Ge, Al–Al defect pair (Al(Ge)–Al(Ge)) by DFT-HSE06 → net spin moment (charge 0) 0 μB
rhombohedral LaAlO3 (space group R-3c), Hf on Al's site next to a vacancy of O by DFT-HSE06 → net spin moment (charge 0) 1 μB, net spin moment (charge -1) 2 μB